crystal, space group, case, theory, remark, result
tetragonal VRh, #123, "Ag-for-vanadium substitution (Ag_{V}), 1 in every 16 substituted", r2SCAN+SOC, -, substitution energy E_sub 1.49 eV
orthorhombic Cs5Nb2S4Br9, #71, "neutral interstitial Nb (Nb_{i}), simulation box of 40 atoms", HSE06 hybrid DFT, -, computed largest gap near EF 1.200 eV; computed energy of the lowest unoccupied state relative to the highest occupied state 1.200 eV; total magnetic moment per cell 1 Bohr magnetons; largest single-site spin moment (m_max) 0.341 Bohr magnetons
hexagonal ScCuPb, #189, -, GGA-PBEsol, -, volume 19.4 Å3/atom
CmO2, Fm-3m, "(110) surface, 9.5 Å film", LDA+U, doubtful, work function 5.15 eV